molecular O$_{2}$ trapped interstitially in an amorphous In/Ga/Zn oxide, In:Ga:Zn = 2:1:1 (charge 0, as a triplet O2 molecule, with O bonded to In at 2.56 Å, and O bonded to no metal) was studied in r²SCAN (remark: a learned potential made the glass), where its O–O bond length equals 1.230 Å, its highest harmonic LVM wavenumber of the defect in a rigid host equals 1377 cm⁻¹ and its Bader charge averaged over those O atoms equals -0.12 e.
the molecular O$_{2}$ interstitial defect in amorphous GaZnO (Ga/Zn = 2/1) (charge -2, as a peroxide ion, with O bonded to Ga at 1.92 Å, Zn at 2.03 Å, and O bonded to Ga at 1.90 Å) was studied in r²SCAN (remark: a learned potential made the glass), where its O–O bond length equals 1.474 Å, its highest harmonic LVM wavenumber of the defect in a rigid host equals 883 cm⁻¹ and its Bader charge averaged over those O atoms equals -0.71 e.
interstitial O in amorphous In-Ga-Zn-O with an In:Ga:Zn atomic ratio of 2:1:2 (charge 0, as a peroxide ion, with O bonded to Zn at 2.10 Å, In at 2.20 Å, In at 2.23 Å, and O bonded to In at 2.30 Å, In at 2.41 Å, In at 2.44 Å) was studied in r²SCAN (remark: a learned potential made the glass), where its O–O bond length equals 1.474 Å, its highest harmonic LVM wavenumber of the defect in a rigid host equals 841 cm⁻¹ and its Bader charge averaged over those O atoms equals -0.71 e.